SnC8Si (Cm)
functional: GGA-PBE
ΔE$_{f}$: 0.8 eV per atom